DFT results

Si(100)-(2×1), with one H on each dimer atom, recoil ejection of H from the surface, kick 25° from the outward normal at a random open azimuth to the H atom, which has 1 H-Si bond to the surface and is outermost, 1.18 nm² cell at 0 K, one trajectory after a recoil of 3.866 eV | r2SCAN molecular dynamics | magnetization integrated over the atomic spheres of the H at 2.46 fs: 0.00 μB | magnetization integrated over the atomic spheres of the H at 5.25 fs: 0.00 μB | magnetization integrated over the atomic spheres of the H at 10.78 fs: 0.34 μB | magnetization integrated over the atomic spheres of the H at 18.32 fs: 0.37 μB | magnetization integrated over the atomic spheres of the H at 27.14 fs: 0.38 μB